Simulation summary

- TaSe2 (No. 194), 2D sheet, 5 layers thick: PBE+D3(BJ) DOS within ~0.2 eV of EF 0.805 states/eV per atom
- Zn5C2Te (No. 157), neutral missing C atom, -2% biaxial strain in the (0001) plane of the ordered structure, 24-atom supercell, referenced to the pure elements: WC formation energy E_f 0.46 eV
- BAs (No. 187), 2D sheet, 1-layer slab: vdW-DF2 electron affinity 4.08 eV
- TiZrNTe2 (R3m), sheet, 3 layers: DFT-LDA DOS within ~0.2 eV of EF 0.405 states/eV per atom